Simulation summary

compound; space group; case; method; remark; mass-weighted atomic displacement between the relaxed -1 and -2 charge states [amu^½ Å]; largest single-atom relaxation between charge states -1 and -2 [angstrom]
monoclinic hafnium oxide; P21/c; native O interstitial (O_i), N↑ − N↓ equivalent to 1 μB at q = -1 and 0 μB at q = -2; HISS; one charge is never the lowest (negative U); 4.34; 0.34